DFT results

According to HSE06+D3(BJ), a 2D sheet of HfTaTi$_{2}$Se$_{8}$ (C2/m) (1 layer) (remark: doubtful) has an E$_{vac}$ − E$_{F}$ of 5.07 eV.
According to r2SCAN+SOC, the (100) face of BaZn$_{2}$Sb$_{2}$ (P4/nmm) (10.1 Å film) has a computed bandgap energy of 0.00 eV.
According to PET-OMAD-S (machine-learned potential), WPt3CuAg (I4/mmm) has a V/N of 14.7 Å3/atom.
According to optPBE-vdW, a neutral O$_{i}$ center in Pd$_{3}$Ni$_{3}$GeSi$_{5}$ (P4mm) (48-atom cell, from the pure elements) (remark: doubtful: it includes the strain energy of another functional's geometry) has a formation enthalpy of 0.70 eV.
According to DFT (PBEsol), Fe$_{8}$Co$_{6}$MnNi (Fmmm) has a V/N of 11.0 Å3/atom.
At the MACE-MPA-0 (machine-learned potential) level, the (110) surface of HfPtNiIn (F-43m) (6.8 Å film) shows a surface formation energy of 1.17 J/m².
According to hybrid DFT (HSE06), the (110) face of InBN$_{2}$ (I-42d) (7.9 Å film) has a surface formation energy of 1.21 J/m².
According to hybrid DFT (HSE06), the (100) face of RbNaO (P4/nmm) (4.0 Å film) has a computed bandgap energy of 1.60 eV.